Computed values

[r2SCAN+rVV10] otherwise H-covered Si(001)-2×1, reaction Si2H6(g) → SiH3* + SiH3* (dissociative adsorption) at neighbouring atoms of two dimers in one row (bare Si and bare Si), 2.36 nm² cell: minimum length of the two newly formed Si-Si bonds in the product state = 2.34 angstrom, newly formed Si–Si bond length in the product (longer of two) = 2.35 angstrom